Computed values

Crystal & Symmetry & Case & Method & Remark & Surface energy σ [J m-2] \\
\hline
(100) ordered Ga0.2Al0.8P0.2Sb0.8 surface & Imm2, orthorhombic & 6.4 Å film & WC & doubtful: it includes the strain energy of another functional's geometry & 0.69 \\
YAuSi & P-6m2 & (11-20) surface, 6.4 Å film & MS1 & doubtful: it includes the strain energy of another functional's geometry & 1.48 \\
(110) Ba2CdAsBi surface & Cmc2_1, orthorhombic & 4.6 Å film & GGA-PBEsol & - & 0.52 \\
(010) Fe3Si4 surface & C2/m, monoclinic & 9.0 Å film & MS1 & doubtful: it includes the strain energy of another functional's geometry & 1.90 \\
(110) LiNbIrAl surface & F-43m, cubic & 10.8 Å film & vdW-DF-C09 & doubtful: it includes the strain energy of another functional's geometry & 2.63 \\
(110) LaY3Ag2 surface & P4/mmm, tetragonal & 7.6 Å film & MACE-MPA-0 (machine-learned potential) & - & 0.80 \\
(100) CsCaMnCl6 surface & C2, monoclinic & 3.5 Å film & LDA & doubtful: it includes the strain energy of another functional's geometry & 0.25 \\
Hf2Zr3C5 & C2/m & (100) surface, 14.2 Å film & HISS & doubtful: it includes the strain energy of another functional's geometry & 4.32 \\
(0001) MnNi3 surface & P6_3/mmc, hexagonal & 8.1 Å film & AM05 & doubtful: it includes the strain energy of another functional's geometry & 2.66 \\
(11-20) PtPd2Te3Se3 surface & P3m1, trigonal & 7.8 Å film & r²SCAN & - & 0.73 \\
(110) Co3Zn surface & P4/mmm, tetragonal & 8.9 Å film & LDA (VWN) & doubtful: it includes the strain energy of another functional's geometry & 2.65 \\
Cd3SeTe2 & Cc & (010) surface, 13.5 Å film & GGA-PBEsol & - & 0.30 \\